Calculations on single H2S molecule + free-standing graphene with a 6-atom, single-hexagon pore (dissociated and chemisorbed) with r²SCAN+rVV10 (remark: one such state, which may not be the lowest) yield a distance between the center of mass and the sheet midplane of 0.00 Å, a lateral COM distance from the defect centre of 1.13 Å, a Bader charge of the molecule's atoms together of 0.28 e, a closest S(molecule)···C(sheet) contact of 1.78 Å, a closest H(molecule)···C(sheet) contact of 1.08 Å and a longest S-H distance between the molecule's formerly bonded atoms of 2.980 Å.